At the hybrid DFT (HSE06) level, Ti2NbSi2 (P4/mbm, #127) (+3% uniaxial strain along [110], other dimensions held) shows a density of electronic states g(E) within roughly 0.2 eV on either side of the Fermi level of 0.347 states/eV per atom, an E_strain of 14.42 meV/atom and an applied uniaxial stress (σ > 0 for tension) of 9.785 GPa.
At the hybrid DFT (HSE06) level, BaCe2Se3 (P-3m1) shows a density of electronic states g(E) within roughly 0.2 eV on either side of the Fermi level of 0.907 states/eV per atom, a spin polarization ratio near the Fermi energy of 69.91 % and a maximum local spin moment of 1.254 Bohr magnetons.
At the r2SCAN+rVV10 level, NbWMo2 (P4/mmm, #123) shows a density of electronic states g(E) within roughly 0.2 eV on either side of the Fermi level of 0.445 states/eV per atom and a mean magnitude of the group velocity on the Fermi surface of 7.633 10⁵ m/s.
At the DFT-PBEsol level, In3B2AsSb4 (R3m, #160) shows a density of electronic states g(E) within roughly 0.2 eV on either side of the Fermi level of 0.148 states/eV per atom, a VRH shear modulus G of 25.37 GPa, a VRH-averaged elastic modulus E of 66.13 GPa, a second-order elastic constant C11 of 84.07 GPa, a second-order elastic constant C12 of 33.86 GPa and a second-order elastic constant C13 of 38.28 GPa.
According to rMS-RPBEl, ScMoV4 (F-43m, #216) (remark: doubtful: the average over energy may be far from the value at the Fermi level itself, and can even change the other way) has a density of electronic states g(E) within roughly 0.2 eV on either side of the Fermi level of 1.939 states/eV per atom.
According to r2SCAN+rVV10, CuAsS (Pmn2_1, #31) (on the lattice of NiAsS) has a density of electronic states g(E) within roughly 0.2 eV on either side of the Fermi level of 0.363 states/eV per atom.
At the optB88-vdW level, YTiAl (P4/nmm) shows a density of electronic states g(E) within roughly 0.2 eV on either side of the Fermi level of 1.376 states/eV per atom.
According to DFT (LDA), CdSiN2 (R-3m) has a density of electronic states g(E) within roughly 0.2 eV on either side of the Fermi level of 0.198 states/eV per atom and a mean magnitude of the group velocity on the Fermi surface of 2.558 10⁵ m/s.
According to DFT (r2SCAN), WMoTiC3 (P-6) has a density of electronic states g(E) within roughly 0.2 eV on either side of the Fermi level of 0.688 states/eV per atom.
At the r2SCAN+D4 level, Cu6InAl (P-6m2) shows a density of electronic states g(E) within roughly 0.2 eV on either side of the Fermi level of 0.306 states/eV per atom.
At the DFT (r2SCAN) level, SrIrCuZn (R3m, #160) (-1.5% uniaxial strain along [1-100]) shows a density of electronic states g(E) within roughly 0.2 eV on either side of the Fermi level of 0.423 states/eV per atom, a mean magnitude of the group velocity on the Fermi surface of 5.059 10⁵ m/s, an E_strain of 2.038 meV/atom and an applied uniaxial stress (σ > 0 for tension) of -2.098 GPa.
At the WC level, Y3Mg2Al (P4/mmm, #123) (on the lattice of Y3Ag2Al) shows a density of electronic states g(E) within roughly 0.2 eV on either side of the Fermi level of 0.939 states/eV per atom.
According to r2SCAN+D3(BJ), ordered ZrSe1.5Te0.5 (P3m1, #156) (on the lattice of Pt2Se3Te) has a density of electronic states g(E) within roughly 0.2 eV on either side of the Fermi level of 0.189 states/eV per atom.
According to DFT (r2SCAN), TiRuNiAl (F-43m, #216) (on the lattice of TiFeNiAl) has a density of electronic states g(E) within roughly 0.2 eV on either side of the Fermi level of 0.559 states/eV per atom, a mean magnitude of the group velocity on the Fermi surface of 3.575 10⁵ m/s, a spin polarization ratio near the Fermi energy of 9.48 % and a maximum local spin moment of 0.406 Bohr magnetons.
According to DFT (LDA), Zr2Al (I4/mcm, #140) has a density of electronic states g(E) within roughly 0.2 eV on either side of the Fermi level of 1.036 states/eV per atom.
According to mBEEF, WRu3Si4 (R3, #146) has a density of electronic states g(E) within roughly 0.2 eV on either side of the Fermi level of 0.531 states/eV per atom.
At the rVV10 level, 1T-VSe2 (+2% uniaxial strain along [0001]) shows a density of electronic states g(E) within roughly 0.2 eV on either side of the Fermi level of 0.526 states/eV per atom, a mean magnitude of the group velocity on the Fermi surface of 2.960 10⁵ m/s, a spin polarization ratio near the Fermi energy of 2.08 %, a maximum local spin moment of 0.802 Bohr magnetons, an E_strain of 0.990 meV/atom and an applied uniaxial stress (σ > 0 for tension) of 0.692 GPa.
At the r2SCAN+D3(BJ)+SOC level, CrB-type YGe (Cmcm, #63) shows a density of electronic states g(E) within roughly 0.2 eV on either side of the Fermi level of 0.449 states/eV per atom and a mean magnitude of the group velocity on the Fermi surface of 5.018 10⁵ m/s.
According to DFT-PBEsol, ScCdPd4 (F-43m, #216) has a density of electronic states g(E) within roughly 0.2 eV on either side of the Fermi level of 0.403 states/eV per atom, a VRH shear modulus G of 60.38 GPa, a VRH-averaged elastic modulus E of 160.1 GPa, a second-order elastic constant C11 of 211.5 GPa, a second-order elastic constant C12 of 123.3 GPa and a second-order elastic constant C44 of 74.56 GPa.
At the DFT (LDA) level, Hf5Pt3 (P-4m2, #115) shows a density of electronic states g(E) within roughly 0.2 eV on either side of the Fermi level of 0.689 states/eV per atom.
According to SCAN+rVV10, CdAu2Al (P4/mmm, #123) has a density of electronic states g(E) within roughly 0.2 eV on either side of the Fermi level of 0.239 states/eV per atom and a mean magnitude of the group velocity on the Fermi surface of 12.10 10⁵ m/s.
At the hybrid DFT (HSE06) level, HfNb2C (Cmmm, #65) shows a density of electronic states g(E) within roughly 0.2 eV on either side of the Fermi level of 0.397 states/eV per atom and a mean magnitude of the group velocity on the Fermi surface of 4.719 10⁵ m/s.
At the rev-vdW-DF2 level, Pd7In (I4/mmm, #139) (+1% uniaxial strain along [100]) shows a density of electronic states g(E) within roughly 0.2 eV on either side of the Fermi level of 1.282 states/eV per atom.
At the hybrid DFT (HSE06) level, CuIn5 (P4/mmm) (on the lattice of AuIn5) shows a density of electronic states g(E) within roughly 0.2 eV on either side of the Fermi level of 0.388 states/eV per atom.
At the DFT (r2SCAN) level, Ag5Pd (P-62m) shows a density of electronic states g(E) within roughly 0.2 eV on either side of the Fermi level of 0.263 states/eV per atom.
According to DFT-PBEsol, Sr2NiCuSb2 (P-6m2) (-1.2% biaxial strain in the (0001) plane) has a density of electronic states g(E) within roughly 0.2 eV on either side of the Fermi level of 0.480 states/eV per atom, an E_strain of 3.601 meV/atom and a mean in-plane stress σ∥ (positive = tensile) of -2.049 GPa.
At the optPBE-vdW level, bcc K shows a density of electronic states g(E) within roughly 0.2 eV on either side of the Fermi level of 0.744 states/eV per atom, a mean magnitude of the group velocity on the Fermi surface of 8.251 10⁵ m/s, an unscreened plasma energy averaged over polarisation directions of 4.224 eV and a directionally averaged resistivity–mean free path product of 21.83 10⁻¹⁶ Ω m². In the lab, K (Im-3m) shows a plasma energy of 3.9 eV.
According to hybrid DFT (HSE06), TiVInC (P6_3mc, #186) has a density of electronic states g(E) within roughly 0.2 eV on either side of the Fermi level of 0.327 states/eV per atom.
According to AM05, Nb2AuC (R-3m, #166) has a density of electronic states g(E) within roughly 0.2 eV on either side of the Fermi level of 0.505 states/eV per atom and a mean magnitude of the group velocity on the Fermi surface of 4.722 10⁵ m/s.
At the MS2 level, ScPd2Zn (P4/mmm) shows a density of electronic states g(E) within roughly 0.2 eV on either side of the Fermi level of 0.557 states/eV per atom and a mean magnitude of the group velocity on the Fermi surface of 4.268 10⁵ m/s.
According to DFT (LDA), Sc3As2 (R-3m, #166) has a density of electronic states g(E) within roughly 0.2 eV on either side of the Fermi level of 0.821 states/eV per atom.
According to AM05, Ta4Nb3 (P6/mmm) (-1.2% biaxial strain in the (0001) plane) has a density of electronic states g(E) within roughly 0.2 eV on either side of the Fermi level of 0.893 states/eV per atom and a mean in-plane stress σ∥ (positive = tensile) of -4.190 GPa.